Computed values

a-SiO2 terminated by OH at an areal density of 4.1 nm⁻², band of the Si-O stretch of O bonded to Hf and Si (mixed with the symmetric Hf-O stretch of O bonded to Hf and Si; the highest in wavenumber of 3 such; one mode per cell) at the reacting site after the step O-H* + (O)2HfCl2* → (O)3HfCl* + HCl (earlier: HfCl4 binds at O-H and loses Cl as HCl, then the grafted group loses Cl as HCl to another O-H), 1.5 nm² cell by rev-vdW-DF2 (remark: one small patch, and a learned potential made the glass; the product may have lower forms) => average bond length for the stretching mode 1.623 angstrom